{"compound": "(010) Ca2Ni2Ge surface", "space_group": "C2/c", "system": "thickness t = 11.0 Å", "method": "HSE06", "vacuum work function [eV]": 3.28}
{"compound": "Ta4MoSe10", "space_group": "Cm", "system": "neutral V_Se defect (site 1 of 10), simulation box of 45 atoms", "method": "rev-vdW-DF2", "electronic DOS in a window of about ±0.4 eV centered on the Fermi energy [states/eV per atom]": 0.484}
{"compound": "SrCaAu3Ag", "space_group": "C2", "method": "TM", "remark": "doubtful: it includes the strain energy of another functional's geometry", "heat of formation [eV per atom]": -0.44}
{"compound": "KTlS3", "space_group": "Cc", "system": "N_S defect (next to 2 S), substituted fraction x = 1/18", "method": "PBEsol", "lattice parameter a [Å]": 6.969, "unit-cell parameter b [Å]": 10.30, "lattice parameter c [Å]": 7.092, "average distance from the impurity site to the 2 nearest atoms [Å]": 1.700, "lattice volume change on a per-atom basis [%]": 0.161}